Computed values

When niobium digermanide (space group P3₂12) is calculated with TM, the near-Fermi-level density of states (DOS, window half-width ≈ 0.4 eV) is 0.352 states/eV per atom.
We ran SevenNet-0 (machine-learned potential) on the Ag-Ir-Au compound AgIrAu₁₀ (space group P-1) and found that its B0 is 132 GPa.